Computed values

Hf2NiSi2 (Immm) was studied in SevenNet-0 (machine-learned potential), where its V/N equals 15.7 A^3/atom.